rev-vdW-DF2 predicts that the reaction SiH4* + Br* → SiH3* + HBr* on Si-terminated Mo3Si(110) precovered with 7.4 Br per nm² (1.35 nm² cell) (remark: this method missed its lab check on clean surfaces' barriers; the barrier may be too high, as the path starts above the reactants' lowest state; the layer rearranges into a higher form than its reference, and a lower one may exist; only an estimate, as no saddle converged) has an Ea relative to separately adsorbed reactants of 3.27 eV.

r2SCAN predicts that an isolated [2-1-10] wire in vacuum, 0.97 nm in diameter, of vanadium disilicide (P6222) (27 atoms per repeat, as V9Si18) (remark: partly reconstructed from the ideal cut; magnetic here, unlike the bulk, perhaps spuriously) has a N(EF) of 0.405 states/(eV atom).

binary-encounter-Bethe (BEB) theory on Hartree-Fock orbitals with an ωB97M-V threshold gives gaseous AlBr2I (name: dibromoiodoaluminium) (remark: this method missed its lab check) a total electron-impact ionization cross section at the peak of 15.2 Å².

transition-state theory on r2SCAN+rVV10 with PBEsol's prefactor gives a single Al adatom at a densely packed step edge of Rh(100) (remark: this method missed its lab check on barriers; the program warned about an electronic state; the slab's magnetism may be an artefact) a Γ_hop per path on the terrace at 25 °C of 2.2e-05 s⁻¹, a Γ_hop per path on the terrace at 100 °C of 0.073 s⁻¹, a Γ_hop per path on the terrace at 250 °C of 760 s⁻¹ and a Γ_hop per path on the terrace at 400 °C of 130000 s⁻¹.

r2SCAN+rVV10 gives a 6-layer stack of WSe2 in AbA BcB AbA BcB CaC BcB stacking (sites lettered from the bottom, anions in capitals) (remark: not checked against measurements) an atom-averaged electrostatic potential of layer 2 minus that of layer 1 (counting from the bottom) of -38.9 mV, an interlayer charge transfer (electrons moving from layer 1 up to layer 2) of 1.37 ×10¹² cm⁻², an atom-averaged electrostatic potential of layer 3 minus that of layer 2 (counting from the bottom) of 47.3 mV, an interlayer charge transfer (electrons moving from layer 2 up to layer 3) of -1.50 ×10¹² cm⁻², an atom-averaged electrostatic potential of layer 4 minus that of layer 3 (counting from the bottom) of -48.4 mV and an interlayer charge transfer (electrons moving from layer 3 up to layer 4) of 1.49 ×10¹² cm⁻².

DD-PBE0 on HSE06 geometries gives Cu on Ga's site in zinc-blende GaP (F-43m) (charge 0, spin 1, about C3v symmetry, nucleus: Ga with 4 P at 2.36 to 2.38 Å, 3.81 Å from the atom with the most spin, mean of 6 alike) (remark: sensitive to the k-mesh; the isotropic part lacks core polarization) a gallium-69 contact hyperfine constant of -8.94 MHz and a Ga-69 dipolar hyperfine constant A_dip (A∥ = A_iso + 2A_dip) of 2.87 MHz.

PBE0-D3(BJ)/SMD//B3LYP-D4 gives the Si–Ge bond-breaking reaction in the etching of SiGe by aqueous OH⁻ with N(CH3)4⁺, modeled by the SiH(GeH3)(OH)-GeH3 cluster (3 further explicit waters, etchant at 1 mol/L, its parts already together, associative path) (remark: this method missed its lab check) a ΔG of the reactant complex vs. separated reactants (25 °C) of -24.6 kJ mol⁻¹, a first transition-state free energy referenced to the reactants at infinite separation (silicon–oxygen bond formation, 25 °C) of 40.4 kJ mol⁻¹, a Gibbs free energy of the first intermediate (adduct) relative to the separated reactants at 25 °C of 5.1 kJ mol⁻¹, a free energy of intermediate 2, with the bond cleaved and a new group on the centre, relative to the isolated reactants at 25 °C of -27.5 kJ mol⁻¹, a Gibbs free energy of TS3 (H transfer) relative to the separated reactants at 25 °C of -18.6 kJ mol⁻¹ and a ΔGPC relative to isolated reactants (T = 25 °C) of -78.6 kJ mol⁻¹.

HISS predicts that near-interface oxygen vacancy in a-La2O3/a-HfO2 (0.5 Å into the amorphous HfO2 from interface 1) (remark: one site in one model; the same calculation in HSE06 missed its lab check) has a Fermi level above the amorphous La2O3 VBM at which charge states +1 and 0 have equal formation energy of 4.17 eV.

PBE0-D3(BJ)/SMD//B3LYP-D4 gives Mo–O bond cleavage in MoO2(OH)-OMoO2OH (a cluster model of MoO3) by HBr in aqueous solution (3 further explicit waters, etchant at 1 mol/L, its parts already together, a path on which the metal first binds the new group) (remark: this method missed its lab check; the vibrations don't confirm a saddle; the metal has fewer neighbors than in many solids, so may react far more easily than its film; the metal may hold too few waters; ωB97M-V's barriers on metals are below measured ones; forms with a further bridge, which can be much lower, were left out) a ΔG‡ at 25 °C (maximum rise in G from the reactants or any prior minimum) of 55.9 kJ mol⁻¹ and a base-10 logarithm of the per-bond Eyring rate in s⁻¹ at 25 °C and a pre-associated etchant concentration of 1 mol L⁻¹ of 3.0.

PBEsol predicts that polar orthorhombic (Pca21) HfO2 with Y on 6.25% of the cation sites and compensating vacancies on 1.56% of the O sites ((111) film at -3% biaxial strain, one quasi-random Hf30Y2O63 cell, uniform polarization reversal with the polar and spacer layers swapping roles) (remark: the same calculation in r2SCAN+rVV10 missed its lab check; real films switch at far lower fields) has an intrinsic coercive field for forward switching, from the steepest slope of the energy path of 8.9 MV/cm and an intrinsic coercive field from the maximum slope of the switching path, backward of 7.8 MV/cm.

r2SCAN+rVV10 predicts that the reaction P-O + CH3OH → P-OCH3 + H-O of one molecule with one P-O bond in B- and P-doped silica glass with B:P:Si = 3:2:14 (simulated as Si28B6P4O75) (at one 1.56 Å bond picked for a low transition state, with the attacked P bonded to 4 O, and the leaving O to 1 P and 1 Si at an angle of 147° to the bond) (remark: this method missed its lab check on reaction energies; the glass is a bond-switching model) has a reaction energy ΔE referenced to the isolated molecule and the bare glass, negative if favorable of -0.68 eV.

PBEsol on HSE06 geometries gives N on O's site next to Ta on Hf's site in monoclinic HfO2 (P21/c) (charge +1, spin 1/2, on the O site with 3 Hf at a mean 2.08 Å, about C1 symmetry, nucleus: O with 3 Hf at 2.03 to 2.16 Å, 2.8 Å from the atom with the most spin) (remark: this charge is never the stable one) a ¹⁷O A_iso of -8.07 MHz, an anisotropic ¹⁷O hyperfine coupling constant b (A∥ = a + 2b) of -6.43 MHz, a ¹⁷O quadrupole coupling constant of 0.78 MHz and a local spin population from Voronoi analysis of 0.040 electrons.

LAK ΔSCF on r2SCAN geometries predicts that a Ga atom (neighbours O at 1.92, 1.96, 1.99 and 2.06 Å; H at 1.60 Å; nearest metal Ga at 2.87 Å; 1.6 Å from the defect) at interstitial H (charge -1; as H on metal; nearest metals Ga at 1.6 Å, Zn at 2.0 Å, Ga at 3.1 Å, Zn at 3.1 Å and Zn at 3.2 Å) in amorphous Ga-Zn oxide (Ga:Zn = 5:1) (remark: not checked against measurements; a learned potential made the glass; usually not the lowest form at this charge; includes a lasting rearrangement of the glass; without the cell's charged background, about 0.2 eV higher per unit of positive charge) has a Ga 2p core-level binding energy shift relative to the Ga average in the defect-free film of -0.32 eV.

r2SCAN+rVV10 predicts that La,Nb-codoped polar orthorhombic ZrO2 (Pca2₁) with 6.25% La and 6.25% Nb on the cation sites ((001) film at -2% biaxial strain, one quasi-random Zr28La2Nb2O64 cell) has a mean polar shift of the anions from ideal fluorite positions of 0.294 angstrom.

rev-vdW-DF2 gives an ordered monolayer of the carboxylic acid C11H5F17O2 (R-COOH → RCOO* + H*, R = 1H,1H,2H,2H-perfluorodecyl, H* on a surface anion) on hexagonal La2O3, clean (0001) surface (remark: this kind of calculation missed its lab check; at one density or more, includes a rearrangement of the surface) a grafting density giving the lowest per-molecule energy (of 2.49, 2.99 and 3.74) of 3.74 molecules/nm².

r2SCAN gives an O atom (bonded to 3 In and 1 Ga; 3.23 Å from the defect) at an O vacancy (charge 0; the missing O was bonded to 2 In and 2 Ga; nearest metals Ga at 1.6 Å, In at 2.1 Å, Ga at 2.2 Å, In at 2.4 Å and Ga at 3.4 Å) in amorphous In-Ga oxide (In:Ga = 2:1) (remark: such values missed their lab check; a learned potential made the glass; the structure isn't a minimum in HSE06) a nuclear quadrupole coupling constant C_Q of ¹⁷O of 3.16 MHz and a quadrupole asymmetry parameter η of 0.76.

optB86b-vdW on r2SCAN geometries predicts that the Ta_Ni defect in Ni2Al3 (P-3m1) (remark: not checked against measurements; may not be converged with the cell's size) has a defect formation energy of dissolved Ta, chemical potentials fixed by bulk Ta and bulk Ni of 3.93 eV.

harmonic transition-state theory on r2SCAN+rVV10//rev-vdW-DF2 predicts that the elementary step Si2H6* → SiH3SiH2* + H* on the Co/Si-terminated CoSi(100) surface precovered by 2.6 acac nm⁻² (1.56 nm² cell, acac: acetylacetonate) (remark: the same calculation in rev-vdW-DF2 missed its lab check on clean surfaces' barriers; the surface itself rearranges; the layer rearranges into a higher form than its reference, and a lower one may exist; it may split as it lands; the slab's lower magnetic state isn't used) has a log10 k_fwd (s⁻¹) at 200 °C of 12.3, a log10 k_fwd (s⁻¹) at 300 °C of 12.4 and a log10 k_fwd (s⁻¹) at 400 °C of 12.5.

PBEsol on rescaled r2SCAN geometries gives a free-standing 2.97 nm thick (110) film of OsAl (Pm-3m) (14 atomic layers, 300 K, current along [001]) (remark: not checked against measurements) a ballistic conductance per unit width for a Fermi level shift of -0.2 eV of 45.1 G₀/nm, a ballistic conductance per unit width for a Fermi level shift of -0.1 eV of 44.8 G₀/nm, a ballistic conductance per unit width for a Fermi level shift of +0.1 eV of 43.2 G₀/nm and a ballistic conductance per unit width for a Fermi level shift of +0.2 eV of 39.2 G₀/nm.

r2SCAN gives a near-interface O vacancy in polar-face SiO2/4H-SiC interface model 3 (4.4 Å into the amorphous SiO2 from interface 2, the C face, (000-1), of 4H-SiC against SiO2, at a site bonded to 2 Si) (remark: one site in one model; one charge is only metastable; the same calculation in HSE06 missed its lab check) a trap energy ET − EV for the +2/0 transition, with EV of 4H-SiC of -0.87 eV and a trap energy ET − EV for the +1/0 transition, with EV of 4H-SiC of -1.81 eV.

LC-ωPBE-D3(BJ)/SMD//B3LYP-D4 predicts that Ge–Si bond cleavage in GeH2(SiH3)-SiH3 (a cluster model of SiGe) by HF2⁻ in aqueous solution (1 further explicit water, etchant at 1 mol/L, direct path with no adduct) (remark: this method missed its lab check; the change with temperature is unreliable; with so few waters the barrier may be far off; ωB97M-V's barriers for Ge and SiGe are far above those from measured etch rates) has a log10 of the Eyring rate constant per bond (s⁻¹) at 80 °C and 1 M etchant of -13.3.

HSE06-D3(BJ)//r2SCAN+rVV10 gives the reaction GeH3SiH3(g) → GeH2SiH3* + H* (dissociative adsorption) at the two atoms of one dimer (bare Si and bare Si) on Si(001) 2x1 (rest of the surface covered with Cl) (2.36 nm² cell) (remark: not checked against measurements) an E_ads before reaction (negative = bound) of -0.95 eV and a reaction energy relative to the separated reactants of -2.73 eV.

r2SCAN+rVV10 gives the reaction WF6 → WF5* + F* (dissociative adsorption) on bare Re(0001) (1.05 nm² cell) a ZPE(product) − ZPE(separated reactants) of -0.02 eV.

r2SCAN gives Li migration by the vacancy mechanism in RuTi (Pm-3m) (on Ti's site, paired with a vacancy of Ti, rich limits set by the pure elements or spontaneous vacancies, ignoring other compounds) (remark: this method missed its lab check; may not be converged with the cell's size; an upper bound; diffusion in real samples may be far faster) an Ea for diffusion, equilibrium cv, Ru-rich of 5.19 eV and an Ea for diffusion, equilibrium cv, Ti-rich of 6.89 eV.

r2SCAN+rVV10 predicts that the etch step (*Ge)2(*GeH)Ge• + HF(g) → (*Ge)2(*GeH)GeF + H(g) (the dangling bond taking F from HF) on Ge(100)-(2×1):H with one H per dimer atom (1.28 nm² cell) has a ZPE correction to the reaction energy (separated reactants → separated products) of -0.19 eV.

r2SCAN predicts that Cr at the Σ11 (113)[1-10] STGB in bcc Mo (one solute atom per 0.99 nm²) (remark: not checked against measurements) has a ΔE_seg,FS from substitutional bulk Mo, minimum-energy site on either fracture surface, negative if bound of -0.69 eV.

r2SCAN predicts that tin-doped diamond (Fd-3m, 1.56% of C sites substituted, 2.8×10²¹ cm⁻³) (periodic array of neutral dopants, at the undoped r2SCAN lattice, no spin-orbit coupling) (remark: not checked against measurements) has a number of mobile carriers per dopant in the bands of the host of 0.00.

transition-state theory on RPBE with r2SCAN+rVV10's prefactor predicts that a single Hf adatom on bare CoSi2(111), ending in a Si-Co-Si trilayer (remark: the same calculation in r2SCAN+rVV10 missed its lab check on barriers) has a hop frequency per pathway in the easiest direction at 25 °C of 6.2e-15 s⁻¹, a hop frequency per pathway in the easiest direction at 100 °C of 1.5e-09 s⁻¹, a hop frequency per pathway in the easiest direction at 250 °C of 0.0021 s⁻¹ and a hop frequency per pathway in the easiest direction at 400 °C of 5.2 s⁻¹.

DLPNO-CCSD(T)/CBS//B3LYP-D4 plus ωB97M-V/SMD solvation gives Si–H bond cleavage in the silicon cluster model SiH2(SiH3)-H by NH2O⁻ in aqueous solution (3 further explicit waters, etchant at 1 mol/L, associative path) (remark: this method missed its lab check) a ΔG of the reactant complex vs. separated reactants (25 °C) of 24.6 kJ mol⁻¹, a first transition-state free energy referenced to the reactants at infinite separation (silicon–oxygen bond formation, 25 °C) of 33.5 kJ mol⁻¹, a ΔG(separated reactants → intermediate adduct) at 25 °C of 10.2 kJ mol⁻¹, a G_rel of the second TS (Si–H bond rupture with H transfer, 25 °C, zero at the isolated reactants) of 78.0 kJ mol⁻¹ and a ΔGPC relative to isolated reactants (T = 25 °C) of -53.4 kJ mol⁻¹.

ωB97M-V/SMD//B3LYP-D4 predicts that the second transition state in the aqueous cleavage of the Si-C bond of SiF3-CH2Cl (a cluster model of a low-k film, as made or after a plasma) by F⁻ (3 further explicit waters, etchant at 1 mol/L, associative path; at this point: Si-O forms) has a bond order (Wiberg) of the Si–C linkage to the departing fragment of 0.71, an IAO charge on the central Si atom of 1.94 e, a leaving-carbon IAO charge of -0.71 e and a Wiberg bond order (WBO) of the forming silicon–oxygen bond of 0.06.

rev-vdW-DF2 predicts that an ordered monolayer of the sulfonic acid C4H10O3S (R-SO3H → RSO3* + H*, R = butyl, H* on a surface anion) on bare (10-10)-oriented GaN surface (4.06 molecules per nm², 2 per cell) (remark: this kind of calculation missed its lab check; such tilts were far too large) has an average inclination of the tails to the substrate normal of 31 deg.

ωB97M-V/SMD//B3LYP-D4 gives the aqueous cleavage of the Si-Si bond of Si(OH)3-SiH2PH2 (a cluster model of phosphorus-doped silicon) by water (3 further explicit waters, in pure water, associative path) (remark: this method missed its lab check) a ΔE‡_elec(gas) contribution to ΔG‡ (25 °C) of 35.9 kJ mol⁻¹, an implicit-solvent correction to the activation free energy at 25 °C of 2.0 kJ mol⁻¹, a zero-point correction to the Gibbs free energy barrier at 25 °C of 9.0 kJ mol⁻¹, a thermal enthalpy part of the Gibbs energy barrier at 25 °C of -4.1 kJ mol⁻¹ and an entropic barrier −TΔS‡ at 25 °C of 51.7 kJ mol⁻¹.